We ran LAK ΔSCF on r2SCAN geometries on a Ga atom (with a share of the trapped electrons; neighbours O at 1.86, 1.93 and 1.97 Å; nearest metal In at 2.60 Å; 2.41 Å from the defect) at an O vacancy holding one H (charge -1; as H on metal; the missing O was bonded to 1 In, 1 Ga and 2 Zn; nearest metals Ga at 1.9 Å, Zn at 2.1 Å, In at 2.3 Å, Ga at 2.4 Å and Zn at 2.5 Å) in InGaZnO$_4$ quenched into the amorphous state at 270 K ps⁻¹ (remark: not checked against measurements; a learned potential made the glass; metals trap two of the electrons, and in HSE06 such forms are almost never as stable as charge +1; without the cell's charged background, about 0.2 eV higher per unit of positive charge) and found that its gallium 2p core-level binding energy minus its mean value in the film without defects is -0.76 eV.

When the gas-phase ion-pair formation e⁻ + InMe(hfac) → InMe⁺ + hfac⁻ + e⁻ (hfac: hexafluoroacetylacetonato) is calculated with ωB97M-V//ωB97X-D3(BJ) (remark: not checked against measurements), the minimum energy thermochemically required for the reaction at 0 K is 6.11 eV.